Calculated properties

1. HfRe2 (P63/mmc), -0.75% biaxial strain in the (0001) plane: r2SCAN (remark: without LO-TO splitting) highest-frequency Γ mode without LO–TO splitting 256 1/cm